Simulation summary

In2Sn (space group P-3m1); G0W0 from r2SCAN; lifetime of electrons at 2 eV by G0W0 10.3 fs; inelastic mean free path of electrons at 2 eV by G0W0 15.3 nm; inelastic mean free path of electrons at 5 eV by G0W0 3.1 nm; lifetime of holes at 2 eV by G0W0 12.7 fs; inelastic mean free path of holes at 2 eV by G0W0 15.2 nm
ordered Mg0.5Zn0.5In (space group P4/mmm); G0W0 from r2SCAN; lifetime of electrons at 2 eV by G0W0 12.9 fs; inelastic mean free path of electrons at 2 eV by G0W0 18.7 nm; inelastic mean free path of electrons at 5 eV by G0W0 4.2 nm; lifetime of holes at 2 eV by G0W0 10.1 fs; inelastic mean free path of holes at 2 eV by G0W0 14.4 nm
PtSe4 (space group P21/c); G0W0 from r2SCAN; lifetime of electrons at 2 eV by G0W0 5.2 fs; inelastic mean free path of electrons at 2 eV by G0W0 1.7 nm; inelastic mean free path of electrons at 5 eV by G0W0 1.0 nm; lifetime of holes at 2 eV by G0W0 3.7 fs; inelastic mean free path of holes at 2 eV by G0W0 1.1 nm
In3S4 (space group Cmmm), start: r²SCAN; G0W0 from r2SCAN; lifetime of electrons at 2 eV by G0W0 8.5 fs; inelastic mean free path of electrons at 2 eV by G0W0 3.7 nm; lifetime of holes at 2 eV by G0W0 21.1 fs; inelastic mean free path of holes at 2 eV by G0W0 5.5 nm; inelastic mean free path of electrons at 5 eV by G0W0 1.6 nm
Ag1 Cd3 (space group Pmmn), start: r²SCAN; G0W0 from r2SCAN; lifetime of electrons at 2 eV by G0W0 16.9 fs; inelastic mean free path of electrons at 2 eV by G0W0 22.4 nm; lifetime of holes at 2 eV by G0W0 13.5 fs; inelastic mean free path of holes at 2 eV by G0W0 18.2 nm; inelastic mean free path of electrons at 5 eV by G0W0 5.1 nm
As1 Bi2 (space group Imma), start: r²SCAN; G0W0 from r2SCAN; lifetime of electrons at 2 eV by G0W0 9.5 fs; inelastic mean free path of electrons at 2 eV by G0W0 8.9 nm; lifetime of holes at 2 eV by G0W0 10.6 fs; inelastic mean free path of holes at 2 eV by G0W0 7.0 nm; inelastic mean free path of electrons at 5 eV by G0W0 1.7 nm
Sc3SeS3 (space group Cm), start: r²SCAN; G0W0 from r2SCAN; lifetime of electrons at 2 eV by G0W0 1.9 fs; inelastic mean free path of electrons at 2 eV by G0W0 0.3 nm; lifetime of holes at 2 eV by G0W0 21.4 fs; inelastic mean free path of holes at 2 eV by G0W0 5.5 nm; inelastic mean free path of electrons at 5 eV by G0W0 0.8 nm
Hf1 N4 Sc3 (space group Cmmm), start: r²SCAN; G0W0 from r2SCAN; lifetime of electrons at 2 eV by G0W0 6.5 fs; inelastic mean free path of electrons at 2 eV by G0W0 5.1 nm; inelastic mean free path of electrons at 5 eV by G0W0 0.8 nm
Au2Zn3 (space group I4/mmm), start: r²SCAN; G0W0 from r2SCAN; lifetime of electrons at 2 eV by G0W0 17.3 fs; inelastic mean free path of electrons at 2 eV by G0W0 20.2 nm; lifetime of holes at 2 eV by G0W0 15.6 fs; inelastic mean free path of holes at 2 eV by G0W0 18.4 nm; inelastic mean free path of electrons at 5 eV by G0W0 5.5 nm
tantalum phosphide (space group P-6m2); G0W0 from r2SCAN; lifetime of electrons at 2 eV by G0W0 10.6 fs; inelastic mean free path of electrons at 2 eV by G0W0 7.6 nm; inelastic mean free path of electrons at 5 eV by G0W0 1.5 nm; lifetime of holes at 2 eV by G0W0 10.8 fs; inelastic mean free path of holes at 2 eV by G0W0 4.2 nm
Zr2O3 (space group P-4m2), start: r²SCAN; G0W0 from r2SCAN; lifetime of electrons at 2 eV by G0W0 5.8 fs; inelastic mean free path of electrons at 2 eV by G0W0 1.3 nm; lifetime of holes at 2 eV by G0W0 1.4 fs; inelastic mean free path of holes at 2 eV by G0W0 0.8 nm; inelastic mean free path of electrons at 5 eV by G0W0 0.3 nm
Ir1 Y1 (space group Cmcm); G0W0 from r2SCAN; lifetime of electrons at 2 eV by G0W0 6.9 fs; inelastic mean free path of electrons at 2 eV by G0W0 3.0 nm; inelastic mean free path of electrons at 5 eV by G0W0 0.6 nm; lifetime of holes at 2 eV by G0W0 3.1 fs; inelastic mean free path of holes at 2 eV by G0W0 1.0 nm
Ta1 Ti2 (space group I4/mmm), start: r²SCAN; G0W0 from r2SCAN; lifetime of electrons at 2 eV by G0W0 3.3 fs; inelastic mean free path of electrons at 2 eV by G0W0 1.7 nm; lifetime of holes at 2 eV by G0W0 2.3 fs; inelastic mean free path of holes at 2 eV by G0W0 0.9 nm; inelastic mean free path of electrons at 5 eV by G0W0 0.4 nm
CoTiTe (space group F-43m); G0W0 from r2SCAN; lifetime of electrons at 2 eV by G0W0 1.4 fs; inelastic mean free path of electrons at 2 eV by G0W0 0.7 nm; inelastic mean free path of electrons at 5 eV by G0W0 0.6 nm; lifetime of holes at 2 eV by G0W0 8.1 fs; inelastic mean free path of holes at 2 eV by G0W0 1.2 nm
Po2 Te1 (space group P-3m1); G0W0 from r2SCAN; lifetime of electrons at 2 eV by G0W0 4.8 fs; inelastic mean free path of electrons at 2 eV by G0W0 5.7 nm; inelastic mean free path of electrons at 5 eV by G0W0 6.0 nm; lifetime of holes at 2 eV by G0W0 6.1 fs; inelastic mean free path of holes at 2 eV by G0W0 8.5 nm
Ge1 Hf1 Si1 (space group Cmcm); G0W0 from r2SCAN; lifetime of electrons at 2 eV by G0W0 15.9 fs; inelastic mean free path of electrons at 2 eV by G0W0 9.6 nm; inelastic mean free path of electrons at 5 eV by G0W0 1.5 nm; lifetime of holes at 2 eV by G0W0 19.0 fs; inelastic mean free path of holes at 2 eV by G0W0 11.1 nm